Simulation summary

At the scalar-relativistic CCSD(T) level, an isolated neutral As–Nb atom pair (pair energy minus the sum of the isolated-atom energies, lowest state found) (remark: not checked against measurements) shows an interaction energy (1.5 Å apart) of 16.86 eV, an interaction energy (1.6 Å apart) of 9.440 eV, an interaction energy (1.8 Å apart) of 0.974 eV, an interaction energy (2 Å apart) of -2.386 eV and an interaction energy (2.2 Å apart) of -3.296 eV.

At the scalar-relativistic Hartree-Fock level, an isolated neutral Be–Rh atom pair (pair energy minus the sum of the isolated-atom energies, lowest state found) (remark: not checked against measurements) shows an interaction energy (0.125 Å apart) of 8314.6 eV, an interaction energy (0.15 Å apart) of 6018.4 eV, an interaction energy (0.2 Å apart) of 3542.6 eV, an interaction energy (0.25 Å apart) of 2295.3 eV, an interaction energy (0.3 Å apart) of 1535.3 eV and an interaction energy (0.35 Å apart) of 1048.1 eV.

At the scalar-relativistic Hartree-Fock level, an isolated pair of neutral Sn and Bi atoms (lowest electronic state found, relative to the separate atoms) (remark: not checked against measurements) shows an interaction energy (0.9 Å apart) of 587.5 eV, an interaction energy (1 Å apart) of 375.4 eV and an interaction energy (1.1 Å apart) of 240.6 eV.

According to scalar-relativistic Hartree-Fock, an isolated neutral Sn–Os atom pair (pair energy minus the sum of the isolated-atom energies, lowest state found) (remark: not checked against measurements; lacks spin-orbit coupling, which matters here) has an interaction energy (1.8 Å apart) of 10.65 eV, an interaction energy (2 Å apart) of 3.599 eV and an interaction energy (2.2 Å apart) of 0.598 eV.

According to scalar-relativistic CCSD(T), an isolated neutral Mo–Sb atom pair (pair energy minus the sum of the isolated-atom energies, lowest state found) (remark: not checked against measurements) has an interaction energy (1.4 Å apart) of 50.27 eV, an interaction energy (1.5 Å apart) of 33.51 eV, an interaction energy (1.8 Å apart) of 7.812 eV, an interaction energy (2 Å apart) of 1.513 eV, an interaction energy (2.2 Å apart) of -0.985 eV and an interaction energy (2.4 Å apart) of -1.749 eV.

At the scalar-relativistic LDA level, an isolated neutral Br–Ba atom pair (pair energy minus the sum of the isolated-atom energies, lowest state found) (remark: not checked against measurements) shows an interaction energy (2.2 Å apart) of -1.917 eV and an interaction energy (2.4 Å apart) of -3.790 eV.

According to scalar-relativistic r²SCAN, an isolated neutral H–Ca atom pair (pair energy minus the sum of the isolated-atom energies, lowest state found) (remark: not checked against measurements) has an interaction energy (0.05 Å apart) of 4120.0 eV, an interaction energy (0.07 Å apart) of 2638.1 eV, an interaction energy (0.1 Å apart) of 1579.7 eV, an interaction energy (0.125 Å apart) of 1120.3 eV, an interaction energy (0.15 Å apart) of 836.8 eV and an interaction energy (0.2 Å apart) of 519.4 eV.

According to scalar-relativistic CCSD(T), an isolated neutral Cd–In atom pair (pair energy minus the sum of the isolated-atom energies, lowest state found) (remark: not checked against measurements) has an interaction energy (1.6 Å apart) of 21.66 eV, an interaction energy (1.8 Å apart) of 9.467 eV, an interaction energy (2 Å apart) of 4.098 eV, an interaction energy (2.2 Å apart) of 1.652 eV, an interaction energy (2.4 Å apart) of 0.534 eV and an interaction energy (2.6 Å apart) of 0.037 eV.

According to scalar-relativistic Hartree-Fock, an isolated neutral As–Pd atom pair (pair energy minus the sum of the isolated-atom energies, lowest state found) (remark: not checked against measurements) has an interaction energy (0.7 Å apart) of 708.4 eV, an interaction energy (0.8 Å apart) of 437.7 eV, an interaction energy (0.9 Å apart) of 276.4 eV, an interaction energy (1 Å apart) of 173.7 eV, an interaction energy (1.1 Å apart) of 106.8 eV and an interaction energy (1.2 Å apart) of 65.90 eV.

According to scalar-relativistic CCSD(T), an isolated neutral In–Sn atom pair (pair energy minus the sum of the isolated-atom energies, lowest state found) (remark: not checked against measurements) has an interaction energy (1.6 Å apart) of 20.60 eV, an interaction energy (1.8 Å apart) of 8.375 eV, an interaction energy (2 Å apart) of 2.833 eV, an interaction energy (2.2 Å apart) of 0.249 eV and an interaction energy (2.4 Å apart) of -1.169 eV.

At the scalar-relativistic LDA level, an isolated neutral Sr–Au atom pair (pair energy minus the sum of the isolated-atom energies, lowest state found) (remark: not checked against measurements) shows an interaction energy (2.4 Å apart) of -2.764 eV.

According to scalar-relativistic ωB97M-V, an isolated pair of neutral Cl and Lu atoms (lowest electronic state found, relative to the separate atoms) (remark: not checked against measurements) has an interaction energy (1.3 Å apart) of 35.64 eV, an interaction energy (1.4 Å apart) of 22.37 eV, an interaction energy (1.5 Å apart) of 13.23 eV, an interaction energy (1.6 Å apart) of 6.845 eV, an interaction energy (1.8 Å apart) of -0.721 eV and an interaction energy (2 Å apart) of -4.180 eV.